DFT results

Crystal & Symmetry & System & Method & Remark & Surface energy σ [J m-2] \\
\hline
Sb(N3)3 & P-1 & (212) surface & r2SCAN+rVV10 & - & 0.22 \\
mullite-type Mn$_{2}$YO$_{5}$(100) surface & - & - & DFT-r2SCAN & - & 1.22 \\
Hg4SeS3 & Pmn21 & (120) surface & r2SCAN+rVV10 & perhaps lowered by a distortion & 0.28 \\
Ga$_{2}$Ta$_{3}$Hf(101) surface & Fmm2 & - & DFT-r2SCAN & - & 2.42 \\